hexacoordinate site on the (100) face of ScF3, reaction Sc(PMe3)* + 3 F* → Sc vacancy + ScF3(PMe3)(g) at a top Sc atom (originally bonded to 6 F), surface unit cell of 1.62 nm² by ωB97M-V//r²SCAN+rVV10 (remark: not checked against measurements; a state may be metastable; includes a rearrangement of the surface; the vacancy's form may be peculiar to r2SCAN+rVV10) → ΔE_des of the etch product 4.49 eV